First-principles data

crystal, space group, system, theory, remark, VBM depth below vacuum [eV], measured
triclinic K2Mn(SO4)2·2H2O, "P-1, #2", "(010) face, H-terminated, with O beneath, from the bulk band edges", r²SCAN+U, -, 5.94, -
rhombohedral SrZrN2, "R-3m, #166", "(10-17) face, terminated by half a plane of Sr, with N beneath, from the bulk band edges", hybrid DFT (HSE06), -, 2.70, -
tetragonal BaAu2O4, "I4_1/a, #88", "(001) face, terminated by half a plane of O, with 2 Au beneath, from the bulk band edges", DFT (r2SCAN), -, 6.68, -
CuIn2PSe2, I-4m2, "(001) surface, ending in half a plane of Cu over Se, from the bulk band edges", r²SCAN+rVV10, -, 4.95, -
monoclinic ordered FeSe1.5S0.5, "Pm, #6", "(110) face, terminated by 2 Se, with 2 Fe beneath, from the bulk band edges", hybrid DFT (HSE06), -, 5.32, -
tetragonal AgZn2GaO4, "I-42m, #121", "(001) face, terminated by half a plane of Zn, with 2 O beneath, from the bulk band edges", hybrid DFT (HSE06), -, 6.16, -
monoclinic Ba4Fe3Se10, "P2_1/c, #14", "(001) face, Se-terminated, with Ba beneath, from the bulk band edges", hybrid DFT (HSE06), -, 4.01, -
orthorhombic ScAsS3, "Pnma, #62", "(101) face, As-terminated, with S and S beneath, from the bulk band edges", hybrid DFT (HSE06), -, 5.55, -
monoclinic Ag2ZnF5, "Cc, #9", "(100) face, terminated by half a plane of F, with Ag beneath, from the bulk band edges", DFT (r2SCAN), -, 7.48, -
tetragonal AlZrSbO6, "P4_2nm, #102", "(100) face, terminated by 3 O, with AlZrSb beneath, from the bulk band edges", DFT (r2SCAN), -, 8.15, -
WO3, P212121, "(010) surface, ending in half a plane of WO over O, from the bulk band edges", hybrid DFT (HSE06), -, 9.55, -
ZnScCrS4, Imma, "(110) surface, ending in half a plane of Zn over S, from the bulk band edges", hybrid DFT (HSE06), -, 6.33, -
rhombohedral Zr2Ru3Sb2, "R3m, #160", "(01-15) face, Sb-terminated, with Ru beneath, from the bulk band edges", hybrid DFT (HSE06), -, 4.22, -
NaCl-type potassium hydride, -, "(110) face, terminated by half a plane of KH, with KH beneath, from the bulk band edges", DFT (r2SCAN), -, 4.13, -
orthorhombic-I zirconium dioxide, "Pbca, #61", "(001) face, O-terminated, with Zr beneath, from the bulk band edges", hybrid DFT (HSE06), -, 8.42, -
tetragonal MgHg2CdSe4, "I-42m, #121", "(110) face, MgCdSe2-terminated, with Hg2Se2 beneath, from the bulk band edges", hybrid DFT (HSE06), -, 6.01, -
tetragonal Ag2FeSnS4, "I-42m, #121", "(110) face, Ag2S2-terminated, with FeSnS2 beneath, from the bulk band edges", hybrid DFT (HSE06), -, 6.76, -
SmH3, P-3c1, "(10-10) surface, ending in H over SmH2, from the bulk band edges", DFT (r2SCAN), 4f levels left out, 2.70, -
monoclinic Fe3Si2O8, "P2_1/c, #14", "(100) face, O-terminated, with FeSiO2 beneath, from the bulk band edges", r²SCAN+U, -, 6.84, -
trigonal selenium, -, "(11-20) face, terminated by 2 Se, with Se beneath, from the bulk band edges", r²SCAN+rVV10, -, 5.17, Se (P3121): ionisation energy = 6 eV (photoemission threshold)
tetragonal GeVO4, "I4_1md, #109", "(310) face, terminated by 2 O, with 2 O, GeV and 2 O beneath, from the bulk band edges", hybrid DFT (HSE06), -, 8.21, -
tetragonal Zr3Pd4Bi2Sb2, "I-42m, #121", "(100) face, terminated by 2 Pd, with Zr3Bi2Sb2 beneath, from the bulk band edges", hybrid DFT (HSE06), -, 4.16, -
alpha-uranium oxide tetrafluoride, -, "(10-10) face, terminated by half a plane of F, with 2 O beneath, from the bulk band edges", hybrid DFT (HSE06), -, 11.56, -
Ba2V2O7, C2/m, "(110) surface, ending in O over O and Ba, from the bulk band edges", hybrid DFT (HSE06), -, 6.76, -
tetragonal rubidium tetrafluoroaluminate, "P4/mbm, #127", "(100) face, F-terminated, with RbAlF2 beneath, from the bulk band edges", DFT (r2SCAN), -, 8.33, -
tetragonal SrLa2Ta2N6, "I4/mmm, #139", "(101) face, TaN-terminated, with N beneath, from the bulk band edges", DFT (r2SCAN), -, 3.52, -
rhombohedral Sr6Rh5O15, "R32, #155", "(21-31) face, Sr-terminated, with SrO, half a plane of O, O, Rh, O (out of SrO), O, RhO (out of RhO2) and SrO beneath, from the bulk band edges", DFT (r2SCAN), -, 3.01, -
tetragonal KAgSe, "P4/nmm, #129", "(100) face, terminated by half a plane of KAgSe, with KAgSe beneath, from the bulk band edges", r²SCAN+rVV10, -, 4.11, -
trigonal Ba3Si6O12N2, "P-3, #147", "(0001) face, terminated by half a plane of Ba, with Ba and 3 O beneath, from the bulk band edges", hybrid DFT (HSE06), -, 5.19, -
triclinic Rb2Cu(H2P2O7)2·2H2O, "P-1, #2", "(010) face, terminated by half a plane of O, with H beneath, from the bulk band edges", hybrid DFT (HSE06), -, 8.45, -
Sn5TeSe4, I4, "(110) surface, ending in half a plane of SnTe over SnSe, from the bulk band edges", r²SCAN+rVV10, -, 4.42, -
SrSi(AsO4)2, C2/m, "(112) surface, ending in O over O and As, from the bulk band edges", DFT (r2SCAN), -, 8.58, -